Relaxed structures from a DFT study of Cu on In's site at the P core of the 30° Shockley partial in InP (F-43m)

They can include metastable forms and reference structures, such as a clean host or a free molecule. Learned potentials proposed many of the starting structures, and made any amorphous part.

The defect in the dipole's cell (CuIn287P288, charge +1, net moment 1 μB), relaxed in r2SCAN:
576
Lattice="22.3452 -20.4671 0.9988 21.172 20.4671 -0.9253 0 0 16.707" pbc="T T T"
P 13.007 9.778 -0.402
In 29.908 10.682 -0.351
P 27.518 9.792 -0.257
In 15.433 10.623 -0.279
P 15.465 13.191 -0.26
P 17.895 6.388 -0.225
P 25.144 6.38 -0.189
In 20.312 7.228 -0.189
In 27.542 7.244 -0.249
P 20.286 9.783 -0.208
In 22.7 10.631 -0.204
P 22.702 13.185 -0.167
In 17.893 14.037 -0.181
In 25.11 14.041 -0.207
P 22.811 2.967 -0.1
In 25.208 3.828 -0.123
P 17.965 16.6 -0.093
P 25.154 16.59 -0.123
In 20.398 17.465 -0.067
In 15.854 0.441 0.036
In 22.939 0.415 0.037
P 13.527 -0.477 0.136
In 20.694 -2.984 0.175
P 11.112 -3.906 0.315
In 13.487 -3.032 0.265
In 27.992 -2.995 0.252
P 30.526 -7.243 0.4
In 11.146 -6.429 0.423
P 32.97 -3.757 0.388
In 32.944 -6.351 0.493
P 8.736 -7.252 0.599
In 6.4 -3.049 0.658
In 35.415 -2.969 0.829
P 6.398 -0.475 0.865
In 4.078 0.452 0.982
P 42.943 -0.44 1.084
In 40.554 0.43 1.139
P 35.646 -0.414 1.232
P 4.417 2.99 1.24
In 6.881 3.795 1.298
P 6.928 6.361 1.42
In 35.959 3.932 1.499
P 35.973 6.468 1.545
P 9.98 -0.631 1.62
In 9.362 7.184 1.619
P 11.899 2.917 1.725
P 33.547 3.159 1.716
In 31.141 7.314 1.701
P 31.128 9.852 1.721
In 11.794 10.651 1.668
In 14.304 3.819 1.849
P 14.246 6.379 1.768
P 28.762 6.403 1.833
P 16.654 9.787 1.821
In 26.312 10.64 1.839
In 28.803 3.852 1.901
P 21.525 6.377 1.908
In 16.668 7.226 1.853
In 23.933 7.229 1.899
P 23.906 9.782 1.883
In 19.075 10.632 1.878
P 19.094 13.192 1.911
P 26.311 13.19 1.87
In 21.512 14.045 1.928
P 19.184 2.974 1.959
P 26.422 2.971 1.97
In 21.592 3.822 1.978
P 21.576 16.603 2.017
In 23.998 17.465 1.985
P 31.31 -0.453 2.078
P 24.179 -0.445 2.125
In 12.247 0.399 2.137
In 19.345 0.424 2.143
In 26.568 0.42 2.097
In 33.545 0.68 2.139
In 21.947 -16.619 2.237
P 16.947 -0.424 2.188
P 19.53 -17.48 2.279
P 22.007 -14.061 2.328
In 24.428 -13.216 2.338
In 21.992 -6.392 2.341
P 21.926 -3.837 2.268
In 17.074 -2.979 2.289
In 24.337 -2.997 2.28
In 17.213 -13.171 2.386
P 24.445 -10.655 2.372
P 17.201 -10.624 2.417
In 19.612 -9.784 2.371
In 26.868 -9.819 2.42
P 26.857 -7.255 2.391
P 19.581 -7.232 2.355
In 14.739 -6.386 2.436
P 14.676 -3.837 2.386
P 29.237 -3.843 2.372
In 9.963 -3.099 2.437
In 31.659 -2.99 2.426
In 12.357 -9.755 2.536
In 29.278 -6.411 2.468
P 31.727 -10.701 2.566
P 12.324 -7.201 2.557
P 34.163 -7.233 2.606
In 7.543 -6.419 2.704
In 36.598 -6.418 2.819
P 7.556 -3.874 2.764
In 7.826 0.403 2.789
P 36.66 -3.849 2.901
In 39.112 -3.017 3.001
P 2.972 -0.441 3.09
In 0.587 0.431 3.144
P 39.36 -0.461 3.217
In 37 0.422 3.293
P 8.141 2.908 3.383
P 37.113 2.987 3.549
In 34.771 7.312 3.645
P 10.585 6.298 3.733
In 10.595 3.709 3.75
In 32.341 4.016 3.809
P 32.346 6.532 3.793
In 13.001 7.201 3.838
P 13.006 9.779 3.777
In 29.924 10.67 3.829
In 27.549 7.25 3.925
P 27.524 9.799 3.919
In 15.431 10.628 3.9
P 15.457 13.197 3.921
P 15.528 2.967 3.975
P 30.018 2.988 3.982
In 17.95 3.815 4.032
P 17.888 6.374 3.954
P 25.152 6.381 3.986
In 20.305 7.223 3.99
P 20.287 9.781 3.968
In 22.701 10.636 3.974
P 22.717 13.194 4.007
In 17.886 14.036 4.002
In 25.131 14.054 3.972
P 22.816 2.968 4.074
In 25.211 3.828 4.052
P 17.949 16.598 4.096
P 25.193 16.614 4.057
In 20.379 17.459 4.113
P 27.736 -0.459 4.221
P 20.587 -0.437 4.218
In 15.655 0.42 4.241
In 22.979 0.418 4.207
In 30.095 0.427 4.161
P 23.133 -17.478 4.324
In 25.562 -16.623 4.332
In 20.708 -2.99 4.348
In 18.345 -16.608 4.379
P 25.63 -14.064 4.43
In 20.807 -13.201 4.422
P 23.207 -7.244 4.438
In 18.369 -6.386 4.444
P 25.564 -3.851 4.388
P 18.304 -3.835 4.373
In 27.979 -3.007 4.434
P 13.219 -0.436 4.372
P 18.393 -14.052 4.462
In 28.06 -13.231 4.498
P 28.091 -10.663 4.519
P 20.813 -10.643 4.458
In 15.997 -9.781 4.515
In 23.23 -9.802 4.456
P 15.965 -7.236 4.507
In 25.626 -6.411 4.468
In 13.462 -2.989 4.469
P 13.587 -10.617 4.594
In 30.517 -9.819 4.634
P 30.528 -7.239 4.576
P 32.983 -3.759 4.564
In 32.949 -6.353 4.669
In 11.109 -6.341 4.66
P 11.043 -3.761 4.675
P 8.731 -7.251 4.79
In 6.442 -3.003 4.895
In 35.444 -3.004 4.992
P 6.739 -0.443 4.997
In 4.297 0.418 5.13
P 42.88 -0.446 5.278
In 40.501 0.435 5.346
In 33.547 0.675 5.324
P 35.784 -0.462 5.383
P 4.447 2.975 5.407
In 6.891 3.801 5.462
In 35.971 3.936 5.649
P 6.935 6.367 5.586
P 35.972 6.474 5.722
In 9.366 7.191 5.79
In 11.795 10.656 5.845
P 11.841 2.878 5.932
P 33.567 3.138 5.855
P 14.23 6.353 5.949
In 31.135 7.311 5.905
P 31.129 9.846 5.91
In 14.271 3.785 6.038
P 28.756 6.401 6.011
In 16.656 7.211 6.029
P 16.65 9.775 5.995
In 26.309 10.629 6.017
P 19.19 2.974 6.134
P 26.417 2.968 6.148
In 28.796 3.852 6.056
P 21.526 6.376 6.083
In 23.933 7.226 6.073
P 23.902 9.778 6.059
In 19.072 10.624 6.054
P 19.096 13.185 6.084
P 26.299 13.178 6.056
In 21.515 14.042 6.102
P 31.437 -0.407 6.228
In 21.597 3.822 6.152
P 21.578 16.601 6.185
In 23.995 17.474 6.156
P 16.968 -0.436 6.288
P 24.163 -0.448 6.322
In 19.359 0.423 6.277
In 26.549 0.417 6.304
In 21.937 -16.614 6.418
P 19.519 -17.477 6.459
P 22.003 -14.057 6.505
In 24.422 -13.205 6.516
P 24.446 -10.647 6.547
P 19.576 -7.23 6.538
In 21.989 -6.394 6.522
P 14.701 -3.851 6.532
P 21.92 -3.839 6.452
P 29.254 -3.829 6.545
In 17.093 -2.988 6.456
In 24.331 -3.001 6.461
In 17.213 -13.17 6.563
P 17.198 -10.622 6.601
In 19.61 -9.784 6.551
In 26.871 -9.813 6.599
P 26.864 -7.247 6.567
In 14.752 -6.402 6.599
In 29.286 -6.4 6.645
In 31.675 -2.954 6.592
In 12.102 0.39 6.574
P 31.729 -10.697 6.741
In 12.372 -9.803 6.693
P 12.354 -7.263 6.688
P 34.162 -7.23 6.786
In 7.53 -6.448 6.903
In 9.929 -3.11 6.927
In 36.596 -6.411 7.005
P 7.526 -3.905 6.995
P 36.648 -3.84 7.1
In 39.096 -2.999 7.188
P 3.003 -0.43 7.186
In 7.686 0.433 7.234
In 0.612 0.433 7.267
P 39.282 -0.437 7.423
In 36.906 0.484 7.527
P 8.093 2.956 7.582
P 37.097 3.027 7.733
P 9.934 -0.64 7.759
In 34.763 7.313 7.831
P 10.576 6.314 7.911
In 10.563 3.731 7.95
In 32.349 3.921 7.968
P 32.36 6.464 7.966
In 12.997 7.204 8.016
P 13.007 9.781 7.952
In 29.907 10.655 8.012
P 15.555 2.971 8.149
P 17.894 6.386 8.129
In 27.54 7.235 8.107
P 20.285 9.782 8.146
P 27.513 9.783 8.099
In 15.434 10.624 8.075
P 15.466 13.193 8.094
P 29.999 3.006 8.154
In 17.964 3.832 8.204
In 25.206 3.824 8.231
P 25.141 6.375 8.165
In 20.311 7.226 8.166
In 22.699 10.63 8.152
P 22.702 13.185 8.187
In 17.894 14.038 8.173
In 25.111 14.037 8.157
P 25.139 16.59 8.239
In 30.183 0.47 8.287
P 22.809 2.965 8.254
P 17.968 16.601 8.261
In 20.401 17.466 8.291
P 20.537 -0.434 8.403
P 27.806 -0.443 8.383
In 15.854 0.435 8.397
In 22.938 0.412 8.391
P 23.141 -17.478 8.491
In 25.57 -16.622 8.495
In 20.693 -2.986 8.529
P 13.519 -0.485 8.505
In 18.344 -16.604 8.562
P 25.634 -14.064 8.598
P 18.393 -14.049 8.64
In 20.807 -13.199 8.602
P 20.817 -10.643 8.634
In 23.233 -9.8 8.635
P 23.214 -7.242 8.613
In 18.357 -6.383 8.626
In 25.632 -6.406 8.644
P 18.287 -3.829 8.564
P 25.576 -3.845 8.562
In 27.991 -2.996 8.605
In 28.066 -13.237 8.672
P 28.092 -10.668 8.695
In 15.983 -9.778 8.697
P 15.949 -7.228 8.696
P 32.97 -3.756 8.741
In 13.542 -3.043 8.655
P 13.568 -10.607 8.795
In 30.517 -9.821 8.811
P 30.526 -7.241 8.753
In 11.18 -6.555 8.838
In 32.945 -6.35 8.847
P 11.219 -4.045 8.874
P 8.739 -7.279 8.972
In 6.365 -3.014 9.103
In 35.415 -2.968 9.182
P 6.397 -0.45 9.231
In 4.066 0.458 9.347
P 42.944 -0.438 9.438
In 40.554 0.43 9.493
P 35.647 -0.413 9.584
P 4.41 2.995 9.596
In 6.867 3.814 9.666
P 6.924 6.375 9.779
In 35.96 3.93 9.852
P 35.973 6.466 9.9
P 9.979 -0.671 10.004
In 9.362 7.187 9.977
In 11.794 10.652 10.023
P 11.89 2.911 10.079
P 33.547 3.158 10.071
P 14.244 6.375 10.122
In 31.14 7.308 10.059
P 31.13 9.844 10.085
In 14.298 3.814 10.205
P 28.761 6.399 10.189
In 16.666 7.223 10.207
P 16.653 9.785 10.175
P 23.904 9.78 10.238
In 19.074 10.63 10.233
In 26.311 10.637 10.197
P 26.308 13.186 10.23
P 19.183 2.973 10.314
P 26.422 2.969 10.324
In 21.591 3.821 10.332
In 28.803 3.849 10.256
P 21.524 6.376 10.262
In 23.932 7.227 10.254
P 19.093 13.191 10.265
In 21.512 14.044 10.285
P 31.31 -0.453 10.432
P 21.579 16.603 10.375
In 24.003 17.463 10.362
P 16.946 -0.428 10.548
P 24.179 -0.446 10.478
In 12.237 0.396 10.514
In 19.343 0.423 10.498
In 26.568 0.418 10.451
In 33.546 0.679 10.492
P 19.53 -17.48 10.632
In 21.947 -16.618 10.592
P 21.928 -3.838 10.621
In 24.338 -2.999 10.633
P 22.007 -14.061 10.682
In 17.212 -13.171 10.74
In 24.428 -13.216 10.694
P 24.445 -10.655 10.725
In 19.612 -9.785 10.724
P 26.857 -7.256 10.745
P 19.582 -7.232 10.709
In 21.993 -6.393 10.694
P 29.236 -3.843 10.725
In 17.083 -2.982 10.66
P 17.201 -10.625 10.772
In 26.869 -9.821 10.777
In 14.738 -6.391 10.797
In 29.277 -6.411 10.822
P 14.692 -3.84 10.778
In 31.659 -2.991 10.78
P 31.727 -10.699 10.921
In 12.368 -9.782 10.92
In 10.005 -3.136 10.928
P 12.341 -7.241 10.977
P 34.163 -7.233 10.96
In 7.541 -6.431 11.077
P 7.573 -3.888 11.139
In 36.599 -6.418 11.173
In 7.837 0.398 11.171
P 36.66 -3.848 11.254
In 39.112 -3.017 11.355
P 2.971 -0.442 11.453
In 0.585 0.431 11.502
P 39.36 -0.461 11.57
In 37 0.421 11.646
P 8.14 2.908 11.734
P 37.113 2.985 11.903
In 34.776 7.3 12.008
In 10.596 3.702 12.115
P 10.585 6.293 12.087
P 13.006 9.776 12.131
In 32.341 4.014 12.165
P 32.348 6.528 12.15
In 12.999 7.197 12.194
In 29.926 10.687 12.187
P 15.523 2.96 12.328
P 30.017 2.987 12.337
P 17.886 6.371 12.307
P 25.153 6.383 12.34
In 20.303 7.221 12.344
In 27.551 7.254 12.28
P 20.286 9.78 12.322
P 27.528 9.803 12.275
In 15.43 10.626 12.255
In 22.701 10.635 12.329
P 15.456 13.195 12.274
In 25.128 14.057 12.335
P 22.817 2.97 12.428
In 17.945 3.811 12.386
In 25.212 3.83 12.406
P 22.716 13.193 12.362
In 17.885 14.034 12.356
P 17.947 16.597 12.45
P 25.221 16.613 12.419
In 30.095 0.427 12.515
In 20.376 17.458 12.469
P 27.735 -0.459 12.575
P 20.59 -0.437 12.571
In 15.641 0.41 12.599
In 22.98 0.419 12.56
P 23.133 -17.478 12.679
In 18.345 -16.608 12.733
In 25.562 -16.624 12.694
P 25.564 -3.851 12.741
P 18.317 -3.836 12.736
In 20.715 -2.989 12.705
P 13.213 -0.451 12.733
P 18.393 -14.052 12.816
P 25.63 -14.065 12.787
In 20.807 -13.201 12.776
P 20.813 -10.644 12.811
In 23.23 -9.802 12.81
P 23.207 -7.244 12.791
In 18.371 -6.388 12.801
In 25.626 -6.411 12.822
In 13.383 -3.021 12.838
In 27.979 -3.008 12.788
In 28.061 -13.235 12.865
P 28.091 -10.666 12.877
In 16 -9.78 12.873
P 15.97 -7.236 12.868
P 30.527 -7.239 12.93
P 32.982 -3.759 12.918
P 13.598 -10.634 12.97
In 30.516 -9.819 12.989
In 32.948 -6.354 13.023
In 11.095 -6.253 13.033
P 8.738 -7.239 13.158
P 10.971 -3.691 13.23
In 6.504 -3.046 13.32
In 35.443 -3.005 13.345
P 6.737 -0.467 13.354
In 4.307 0.409 13.492
P 42.877 -0.447 13.633
P 35.785 -0.463 13.737
In 40.499 0.435 13.7
In 33.547 0.673 13.679
P 4.452 2.968 13.764
In 6.904 3.771 13.834
P 6.939 6.345 13.948
In 35.973 3.929 14.005
P 35.977 6.466 14.083
In 9.366 7.185 14.145
P 33.568 3.136 14.21
In 11.794 10.653 14.199
P 11.832 2.837 14.285
P 14.225 6.338 14.302
In 31.136 7.318 14.259
P 16.647 9.77 14.349
P 31.13 9.852 14.264
In 14.255 3.764 14.39
In 28.797 3.855 14.41
P 21.529 6.379 14.436
P 28.758 6.405 14.365
In 16.65 7.204 14.382
In 23.937 7.232 14.426
P 23.91 9.785 14.413
In 19.069 10.62 14.407
In 26.317 10.647 14.369
P 19.094 13.182 14.438
P 26.316 13.195 14.409
P 19.192 2.976 14.486
P 26.418 2.97 14.502
In 21.598 3.825 14.505
In 21.513 14.04 14.455
P 21.578 16.599 14.538
In 24 17.463 14.507
P 16.971 -0.435 14.639
P 31.437 -0.408 14.582
In 19.36 0.425 14.629
P 24.165 -0.446 14.675
In 26.55 0.419 14.658
P 19.518 -17.477 14.813
In 21.936 -16.614 14.773
P 21.925 -3.838 14.809
In 17.086 -2.987 14.807
In 24.335 -2.999 14.816
P 22.002 -14.057 14.859
In 17.215 -13.171 14.917
In 24.421 -13.205 14.872
P 24.446 -10.647 14.902
In 19.613 -9.784 14.906
P 19.58 -7.231 14.894
P 26.864 -7.247 14.922
In 21.991 -6.393 14.876
P 14.701 -3.844 14.88
P 29.253 -3.829 14.899
In 31.674 -2.955 14.946
In 12.028 0.316 14.928
P 17.202 -10.624 14.957
In 12.367 -9.782 15.047
In 26.87 -9.812 14.955
P 12.347 -7.245 15.035
In 14.745 -6.389 14.953
In 29.285 -6.4 14.999
P 31.728 -10.701 15.094
P 34.161 -7.232 15.139
In 7.532 -6.351 15.246
Cu 9.925 -3.066 15.264
In 36.595 -6.413 15.359
P 7.751 -3.833 15.358
P 36.646 -3.841 15.454
In 39.094 -3.001 15.541
P 2.999 -0.438 15.538
In 7.751 0.347 15.584
In 0.613 0.432 15.62
P 39.281 -0.439 15.777
In 36.906 0.481 15.882
P 8.12 2.896 15.94
P 9.944 -0.87 16.095
P 37.098 3.024 16.09
In 34.763 7.317 16.183
In 10.572 3.722 16.297
In 32.349 3.923 16.321
P 10.578 6.307 16.263
P 32.36 6.466 16.318
In 12.997 7.2 16.366
P 15.557 2.976 16.5
P 30 3.008 16.507
In 30.183 0.471 16.641
In 17.965 3.835 16.556
P 27.807 -0.442 16.737
P 23.143 -17.479 16.845
In 25.573 -16.626 16.848
P 20.539 -0.432 16.755
In 18.344 -16.605 16.917
P 18.289 -3.828 16.912
P 25.577 -3.844 16.917
P 18.394 -14.05 16.995
P 25.634 -14.067 16.951
In 20.808 -13.2 16.956
In 28.067 -13.243 17.024
P 28.092 -10.672 17.049
P 20.818 -10.643 16.989
In 15.984 -9.774 17.049
In 23.234 -9.8 16.989
P 15.95 -7.225 17.046
P 23.215 -7.242 16.968
In 18.357 -6.382 16.979
In 25.632 -6.404 16.998
P 13.57 -10.602 17.141
In 30.517 -9.823 17.164
